| crystal | case | method | remark | result |
|---|---|---|---|---|
| (Mg, Sn) co-doped layered hexagonal GaN with 16.7% Mg and 16.7% Sn on the cation sites, layers held flat | σ = 0, single SQS configuration, Ga₃₂Mg₈Sn₈N₄₈ | DFT-PBEsol | not checked against measurements | lattice constant a 3.417 Å; lattice constant c 4.667 Å |
| hydroxylated α-cristobalite SiO₂(101) (single silanols, 4.9 OH/nm²) | band of the Hf-N stretch of NH2 bonded to Hf (mixed with the rock of NH2 bonded to Hf; one mode per cell) at the reacting site after the step O-HfI3* + NH3 → O-HfI2(NH2)* + HI (earlier: HfI4 binds at O-H and loses I as HI), lateral cell size 1.6 nm² | rev-vdW-DF2 | the product may have lower forms | mean length of the stretching bonds 2.056 Å |